Simulation summary

crystal & symmetry & system & theory & remark & result & experimental value \\
\hline
germanium monosulfide (GeS) & - & sheet & PBEsol & - & computed widest band gap in the vicinity of the Fermi level 1.199 eV; computed energy gap between occupied and unoccupied states 1.199 eV & - \\
Al2PO5 & P-1 & - & r²SCAN & - & heat of formation -2.8 eV/atom & - \\
GaInO3 & R-3 & (0001) surface, 9.4 Å film & PBE0@PBE & - & electron affinity χ 3.8 eV & - \\
RuMoP & P31m, trigonal & neutral hydrogen interstitial defect, 27-atom cell & PBE & - & displacement d$_{max}$ of the most displaced host atom 0.136 Å & - \\
calcite-type indium borate & R$\bar{3}$c, rhombohedral & silicon substitutional on boron, 25% Si & r²SCAN & - & unit-cell parameter a 4.960 Å; lattice parameter c 15.84 Å; mean dopant-site bond length (CN = 3) 1.585 Å; atomic volume change ΔΩ/Ω$_{0}$ 6.806 % & - \\
InAlAsBi & R3m, rhombohedral & - & r²SCAN+D3(BJ) & - & lowest zone-center optical phonon frequency (negative if imaginary) 39.45 cm^-1 & - \\
YGaN2 & P3m1 & - & PBEsol & - & V/N 15 Å3/atom & - \\
Hf$_{2}$TiZrC$_{2}$N$_{2}$ & P4/mmm, tetragonal & neutral hafnium vacancy, 32-atom cell & r²SCAN+SOC & - & electronic density of states near the Fermi level (within about 0.4 eV) 0.238 states/eV per atom & - \\
MoWS$_{2}$Se$_{2}$ & P3m1, trigonal & neutral sulfur-on-selenium antisite (site 3 of 4), 36-atom cell & r²SCAN+D3(BJ) & - & average outward displacement of the defect's nearest neighbors -0.033 Å; displacement d$_{max}$ of the most displaced host atom 0.034 Å & - \\
ZrMoTe4 & P21/m & - & HSE03 & - & computed energy gap 0.0 eV & - \\
Pt$_{2}$HfSeTe$_{5}$ & P3m1, trigonal & iodine substitutional on tellurium (site 4 of 5), 1 in 20 & optB88-vdW & doubtful & electronic density of states near the Fermi level (within about 0.4 eV) 0.353 states/eV per atom & - \\
Mg4GeSiO8 & P3m1 & neutral Si-on-Mg antisite (site 1 of 2), 28-atom cell, from the pure elements & MACE-MPA-0+D3(BJ) (machine-learned potential) & - & E$_{form}$ 4.7 eV & - \\
Bi$_{2}$Fe$_{2}$Rb(101) surface & I4/mmm, tetragonal & 10.5 Å film & PBEsol & - & electronic density of states near the Fermi level (within about 0.2 eV) 0.625 states/eV per atom; spin polarization around the Fermi energy -17.60 %; highest spin magnetic moment among all atomic sites 2.419 μ_B & - \\
In$_{2}$SeS & Cm, monoclinic & sheet, 2 layers & PBE0@PBE & - & computed minimum direct band gap 2.512 eV & - \\
TiTaSi$_{2}$(010) surface & Pmc2$_{1}$, orthorhombic & 5.0 Å film & PBEsol & - & computed energy gap 0.0 eV & - \\
In$_{3}$GaO$_{6}$ & Cm, monoclinic & - & PBE & - & volumetric mass density 6.206 g cm⁻³; nearest-neighbor distance averaged over all atoms 1.999 Å; unit-cell parameter a 13.33 Å; length of lattice vector b 3.343 Å; lattice parameter c 6.265 Å; conventional unit cell angle β 102.0 ° & - \\
Y2PCl3 & P4/mmm & - & PBE & doubtful: it includes the strain energy of another functional's geometry & heat of formation -1.8 eV/atom & - \\
In$_{3}$MgAg$_{8}$La$_{4}$ & Pm$\bar{3}$m, cubic & - & PET-MAD-S 1.6 (machine-learned potential) & - & bulk modulus K 63 GPa & - \\
InRbTe$_{2}$(101) surface & I4/mcm, tetragonal & 8.5 Å film & PBEsol & - & electron affinity χ 3.3 eV & - \\
ReMnGe$_{2}$(001) surface & P2$_{1}$, monoclinic & 9.6 Å film & r²SCAN & doubtful & vacuum work function 4.8 eV & - \\
AlGa$_{2}$As$_{3}$(010) surface & Imm2, orthorhombic & 18.1 Å film & optB88-vdW & - & VBM depth below vacuum 5.3 eV & - \\
TiSi & Cmmm & (010) surface, 8.3 Å film & PBEsol & - & surface energy 1.4 J/m² & - \\
indium nitride (InN) & F$\bar{4}$3m, cubic & (110)-oriented surface, 10.7 Å film & WC & - & computed energy gap 0.4 eV & bulk InN (zincblende, F-43m): band gap 0.61 eV (direct) \\
NiPtCu$_{4}$Fe$_{2}$ & Amm2, orthorhombic & - & revTPSS & doubtful: it includes the strain energy of another functional's geometry & alloy formation enthalpy from the P$\bar{6}$m2 parent compounds Fe$_{6}$PtNi and Cu$_{6}$PtNi 29.61 meV atom⁻¹ & - \\